Calculated properties

DFT (LDA) predicts that rhombohedral NaOsF₆ (space group R3̄m) has a magnetization M of 0.4 μB per atom.
DFT-PBEsol predicts that Ti3Cu4 (space group I4/mmm) (+2% biaxial strain in the (001) plane) has a magnetization M of 0.0 μB per atom.
DFT (r2SCAN) predicts that MnGa (space group P213) has a magnetization M of 1.6 μB per atom.
DFT-PBEsol predicts that tetragonal GdOs₂Si₂ (space group I4/mmm) has a magnetization M of 0.0 μB per atom.
DFT-PBEsol gives orthorhombic CaCoAgGe₂ (space group F222) a magnetization M of 0.2 μB per atom.
DFT (r2SCAN) predicts that orthorhombic Ba₂CoO₃ (space group Immm) has a magnetization M of 0.2 μB per atom.
vdW-DF2 predicts that monoclinic nickel tungstate (NiWO₄) (space group P2/c) (+3% (100) biaxial strain) (remark: not the ground state) has a magnetization M of 0.3 μB per atom.
LDA (VWN) predicts that tetragonal PdNi₂Al (space group P4/mmm) (at p = 2.5 GPa) has a magnetization M of 0.1 μB per atom.
DFT-PBEsol gives tetragonal CoGa₂Se₄ (space group I4̄2m) a magnetization M of 0.0 μB per atom.
rVV10 gives VTe2 (space group P-3m1) (on the lattice of SnTe2) a magnetization M of 0.6 μB per atom.
HSE06+D3(BJ) predicts that ErHBr2 (space group P63/mmc) has a magnetization M of 0.8 μB per atom.
PBEsol+SOC gives tetragonal BaCrNiAs₂ (space group I4̄m2) (at p = 16 GPa) a magnetization M of 0.4 μB per atom.